First-principles data

## YSc₂TiN₄ (#139)
r2SCAN meta-GGA results
ρ_calc: 5.03 g cm⁻³
formation energy ΔE_cp relative to the most competing phases: 100 meV per atom
cohesive energy E_c: 6.47 eV per atom
density of states at the Fermi energy: 0.19 per eV per atom

## KNaS (#62)
r2SCAN+rVV10 results
ρ_calc: 2.13 g cm⁻³
formation energy ΔE_cp relative to the most competing phases: -39 meV per atom
cohesive energy E_c: 3.02 eV per atom

## MgV₄C₄ (#87)
DFT (PBEsol) results
ρ_calc: 5.04 g cm⁻³
density of states at the Fermi energy: 0.41 per eV per atom

## Mg₂Cr₄SeS₇ (#160)
r2SCAN meta-GGA results
ρ_calc: 3.46 g cm⁻³
formation energy ΔE_cp relative to the most competing phases: 4 meV per atom
cohesive energy E_c: 4.12 eV per atom

## Cs₂ReF₆ (cesium hexafluororhenate(IV)) (#164)
r2SCAN+rVV10 results
ρ_calc: 5.74 g cm⁻³
formation energy ΔE_cp relative to the most competing phases: -73 meV per atom
cohesive energy E_c: 4.49 eV per atom

## CsAlF₄ (cesium tetrafluoroaluminate) (#88)
r2SCAN meta-GGA results
ρ_calc: 3.29 g cm⁻³
formation energy ΔE_cp relative to the most competing phases: 75 meV per atom
cohesive energy E_c: 4.88 eV per atom

## ThAu₂ (#191)
r2SCAN meta-GGA results
ρ_calc: 15.24 g cm⁻³
formation energy ΔE_cp relative to the most competing phases: -62 meV per atom
cohesive energy E_c: 5.04 eV per atom
density of states at the Fermi energy: 0.53 per eV per atom

## NiBeSi (#129)
r2SCAN meta-GGA results
ρ_calc: 5.02 g cm⁻³
cohesive energy E_c: 4.56 eV per atom
density of states at the Fermi energy: 0.282 per eV per atom

## ZnBeTe₂ (#115)
r2SCAN+rVV10 results
ρ_calc: 5.43 g cm⁻³
formation energy ΔE_cp relative to the most competing phases: 18 meV per atom
cohesive energy E_c: 3.12 eV per atom

## spinel CuTi₂S₄ (#227)
DFT-LDA results
ρ_calc: 4.09 g cm⁻³
density of states at the Fermi energy: 0.60 per eV per atom

## Sm₂ReMnB₄ (#11)
r2SCAN meta-GGA results
ρ_calc: 9.20 g cm⁻³
density of states at the Fermi energy: 0.408 per eV per atom

## Co₅Be₄Si (#83)
r2SCAN meta-GGA results
ρ_calc: 6.75 g cm⁻³
cohesive energy E_c: 4.67 eV per atom
density of states at the Fermi energy: 0.38 per eV per atom